Computed values

Calculations on C$_{15}$H$_{17}$NO$_{2}$S in No. 2 with r2SCAN+rVV10 yield a mean Bader charge on carbon atoms of -0.01 e, a mean Bader charge on hydrogen atoms of 0.07 e, a mean Bader charge on oxygen atoms of -1.39 e, a mean Bader charge on nitrogen atoms of -1.40 e and a mean Bader charge on sulfur atoms of 3.13 e.

With HSE06, we obtain for O$_{7}$V$_{2}$Yb$_{2}$ pyrochlore a largest magnitude of the magnetisation integrated over one Yb-centred atomic sphere of 0.97 Bohr magnetons and a largest magnitude of the magnetisation integrated over one V-centred atomic sphere of 0.82 Bohr magnetons.

With r2SCAN, we obtain for Mn3Co4Ge in I4/mmm a magnitude of the Ge quadrupole coupling constant of 2.48 MHz and a highest-frequency Ge NQR line of 0.413 MHz.

Calculations on K2Cd2TeO6 in C2/m with r2SCAN yield a heat of formation of -1.49 eV per atom.

With r2SCAN+rVV10, we obtain for Ce₂BiSbTe₂ in No. 115 a Ce-site μ$_{spin}$ magnitude (incl. SOC) of 1.00 Bohr magnetons.

With r2SCAN, we obtain for NbTa$_{3}$Ti in No. 12 a mean Bader charge on titanium atoms of 1.02 e, a mean Bader charge on tantalum atoms of -0.31 e and a mean Bader charge on niobium atoms of -0.08 e.

Calculations on Co$_{5}$Sn$_{7}$ in No. 107 with r2SCAN yield a volume per atom of 17.7 A^3/atom.

With r2SCAN, we obtain for Y2NiPd3Al4 in P-4m2 an interband ε$_{2}$ at 0.5 eV of 92, an interband ε$_{2}$ at 0.75 eV of 38, an interband ε$_{2}$ at 1 eV of 23, an interband ε$_{2}$ at 1.25 eV of 17, an interband ε$_{2}$ at 1.5 eV of 15 and an interband ε$_{2}$ at 2 eV of 9.7.

Calculations on AuCNi$_{3}$ in No. 221 with r2SCAN yield a stiffness coefficient c$_{11}$ of 350 GPa, a stiffness coefficient c$_{12}$ of 158 GPa and a stiffness coefficient c$_{44}$ of 59.1 GPa.

Calculations on Ni$_{3}$Y$_{3}$Zn$_{8}$ in No. 71 with r2SCAN yield a mean Bader charge on yttrium atoms of 1.67 e, a mean Bader charge on nickel atoms of -0.59 e and a mean Bader charge on zinc atoms of -0.40 e.

Calculations on Ag$_{2}$CaMg$_{2}$Sn$_{2}$ in No. 166 with r2SCAN yield an interband ε$_{2}$ at 3 eV of 23 and an interband ε$_{2}$ at 5 eV of 4.1.

Calculations on Ra2La2Mn4O11 in Cmmm with r2SCAN+U yield an electron effective mass of 0.63 m_0.